DFT results

Within RPBE//rev-vdW-DF2, C6* (chain) → CCCC* + C2* on Al/Ir-terminated IrAl(110) (chain-C6: a chain of bare carbon atoms) (remark: not checked against measurements) is found to have a reaction energy (each species adsorbed separately) of -0.03 eV.
Within r2SCAN, cubic TiN (Fm-3m) (under uniaxial compression along [111], all other stress components relaxed) is found to have a transverse strain (perpendicular to the load and to [1-10], at 0.8% compressive strain) of 0.2 %, a transverse strain (perpendicular to the load and to [1-10], at 2% compressive strain) of 0.5 %, a transverse strain (perpendicular to the load and to [1-10], at 4% compressive strain) of 1.1 %, a transverse strain (perpendicular to the load and to [1-10], at 6% compressive strain) of 1.7 %, a transverse strain (perpendicular to the load and to [1-10], at 8% compressive strain) of 2.3 % and a transverse strain (perpendicular to the load and to [1-10], at 10% compressive strain) of 2.9 %.
Within CCSD(T)//ωB97X-D3(BJ), the gas-phase dissociative electron attachment e⁻ + InH2(OiPr) → InH(OiPr)⁻ + H (remark: not checked against measurements) is found to have a thermochemical threshold energy at 0 K of 1.02 eV.
Within ωB97M-V with measured sublimation enthalpies, the reaction Ru(CH2CHCH2)2(cod)(g) + 3 CH3CH2OH(g) → Ru(s) + 14/3 CH3CHCH2(g) + 3 CH3CHO(g) (cod: 1,5-cyclooctadiene) (remark: this method missed its lab check) is found to have a reaction enthalpy at 298 K of 0.37 eV.
Aluminum-site boron in AlN (charge +1, spin 1/2, about Cs symmetry, nucleus: N with 4 Al at 1.88 to 1.91 Å, 2.91 Å from the atom with the most spin, mean of 2 alike) was studied in DD-PBE0 on HSE06 geometries, where its isotropic ¹⁴N hyperfine coupling a equals 3.41 MHz, its axial ¹⁴N hyperfine coupling b (A∥ = a + 2b) equals 2.27 MHz, its quadrupole coupling eQVzz/h of ¹⁴N equals 0.10 MHz and its net spin on the atom (in its Voronoi cell) equals 0.039 electrons.
Within CCSD(T)//ωB97X-D3(BJ), gaseous TeCl(SH) (name: chloro(sulfanyl)tellurium) (remark: not checked against measurements) is found to have a vertical ionization energy of 8.79 eV, an adiabatic ionization energy of 8.60 eV, a vertical electron affinity of 0.53 eV, an adiabatic electron affinity of 1.97 eV and an anion vertical detachment energy of 3.46 eV.
A complex of aluminum-site lanthanum and a hydrogen interstitial in sapphire (Al2O3) (net charge -1 e) was studied in r2SCAN, where its Bader charge of O (one atom 3.4 Å from the defect's centre) equals -1.68 e, its Bader charge of O (mean over 2 atoms 3.7 Å from the defect's centre) equals -1.66 e and its Bader charge of O (one atom 4.2 Å from the defect's centre) equals -1.67 e.
an O vacancy in amorphous InGaZnO4 of low density (5.53 g/cm³) (168-atom sample no. 2) was studied in r²SCAN + transition-state theory (remark: a learned potential made the glass; not checked against measurements), where its log10 of the defect's diffusivity in cm²/s (charge +2, at 100 °C) equals -26.4, its log10 of the defect's diffusivity in cm²/s (charge +2, at 200 °C) equals -21.4, its log10 of the defect's diffusivity in cm²/s (charge +2, at 300 °C) equals -18.2 and its log10 of the defect's diffusivity in cm²/s (charge +2, at 400 °C) equals -15.9.
The etch step (*N)2(*NH)GeF + HCl(g) → (*N)2GeClF···*NH2 (HCl adding across the Ge-N back bond (to *NH); Ge in place of the reacting Si atom) on β-Si3N4(0001) (NH2: 6.0 nm⁻², NH: 6.0 nm⁻²) (simulation box with 1.50 nm² in-plane area) was studied in RPBE//r²SCAN+rVV10 (remark: not checked against measurements; a proton is already shared or passed in the adsorbed state), where its adsorption energy before reaction (negative if bound) equals -0.53 eV.
An In atom (neighbours O at 2.05, 2.12, 2.14, 2.19, 2.42 and 2.52 Å; nearest metal Ga at 2.95 Å; 4.65 Å from the defect) at an O vacancy (charge +1; the missing O was bonded to 3 Ga; nearest metals Ga at 1.7 Å, Ga at 1.8 Å, Ga at 2.3 Å, Ga at 2.7 Å and Ga at 3.4 Å) in non-crystalline In-Ga oxide of metal composition In:Ga = 1:5 was studied in HSE06 on r²SCAN geometries (remark: not checked against measurements; a learned potential made the glass; the structure isn't a minimum in HSE06; this method's Ga and In couplings were 30 to 70% too small in two measured radicals; the isotropic part lacks core polarization; this form is never the stable one in HSE06), where its isotropic ¹¹⁵In hyperfine coupling equals 43.5 MHz, its principal ¹¹⁵In hyperfine value (smallest in size) equals 39.6 MHz, its principal ¹¹⁵In hyperfine value (middle in size) equals 40.3 MHz and its principal ¹¹⁵In hyperfine value (largest in size) equals 50.7 MHz.
cubic Li2MgPb (Fm-3m) (geometry optimized at the r²SCAN level) was studied in PBEsol, where its ballistic conductance per area (across the (001) plane) equals 0.397 ×10¹⁵ S/m², its ballistic conductance per area (across the (110) plane) equals 0.424 ×10¹⁵ S/m² and its ballistic conductance per area (across the (111) plane) equals 0.432 ×10¹⁵ S/m².
Within PBE0-D3(BJ)/SMD//B3LYP-D4, Y–O bond cleavage in Y(OH)2(H2O)-OY(OH)2(H2O) (a cluster model of Y2O3) by HF together with H3O⁺ in aqueous solution (3 extra explicit H2O, [preassociated etchant] = 1 M, via initial coordination of the entering group to the metal) (remark: this method missed its lab check; includes the metal's uptake of water; the metal may hold too few waters; forms with a further bridge, which can be much lower, were left out) is found to have a Gibbs energy of the reactant complex relative to the separated reactants (25 °C) of -161.9 kJ/mol, a Gibbs energy of the first transition state relative to the separated reactants (Y-F forms, 25 °C) of -138.6 kJ/mol, a Gibbs energy of the first intermediate relative to the separated reactants (with the bond whole and a new group other than water on the metal, 25 °C) of -173.2 kJ/mol, a Gibbs energy of the second transition state relative to the separated reactants (2 H transfers, 25 °C) of -152.7 kJ/mol, a Gibbs energy of the second intermediate relative to the separated reactants (with the bond whole and a new group other than water on the metal, 25 °C) of -149.6 kJ/mol and a Gibbs energy of the product complex relative to the separated reactants (25 °C) of -150.1 kJ/mol.
Within r2SCAN, an O atom (bonded to 1 In and 2 Ga; 2.81 Å from the defect) at an O vacancy (charge +2; the missing O was bonded to 2 In and 1 Ga; nearest metals In at 2.4 Å, Ga at 2.6 Å, Ga at 2.8 Å, In at 3.0 Å and Ga at 3.2 Å) in amorphous oxide with a metal composition of In:Ga:Zn = 1:2:1 (remark: not checked against measurements; a learned potential made the glass; without the cell's charged background, about 0.2 eV higher per unit of positive charge; with the core hole its sign may differ) is found to have an initial-state O 1s binding-energy shift (relative to its element's mean in the defect-free film) of 0.27 eV and an initial-state O 1s binding-energy shift (relative to the same atom without the defect) of 0.37 eV.
Within HSE06, lead atom replacing sulfur in a free-standing 2H-WS2 monolayer (remark: a lower bound, as the guest's own compounds aren't counted; not checked against measurements) is found to have a formation energy when neutral (W-rich, with Pb from fcc Pb) of 1.90 eV and a formation energy when neutral (S-rich, with Pb from fcc Pb) of 3.27 eV.
Within LC-ωPBE-D3(BJ)/SMD//B3LYP-D4, aqueous-phase oxidative attack of H2O2 on the Ge–Ge bond of a GeH2(GeH3)-GeH3 cluster representing germanium (oxidation by a one-step mechanism, 1 mol dm⁻³ etchant, 3 explicit water molecules added) (remark: this method missed its lab check; B3LYP-D4 and ωB97M-V disagree, so the saddle may be misplaced; ωB97M-V's barriers for Ge and SiGe are far above those from measured etch rates) is found to have a Gibbs energy barrier at 25 °C (largest rise from the reactants or any minimum reached first) of 209.2 kJ/mol and a log10 of the Eyring rate per bond in s⁻¹ (25 °C, 1 mol/L of etchant) of -23.9.
Within r2SCAN, near-interface oxygen vacancy in a-SiO2/a-InGaZnO4 (site in the amorphous InGaZnO4 film, 2.2 Å off interface 1, bonds to 1 gallium, 1 indium and 1 zinc) (remark: one site in one model; a lower structure may be missing; the same calculation in HSE06 missed its lab check) is found to have an effective correlation energy U (charge +1) of -1.14 eV.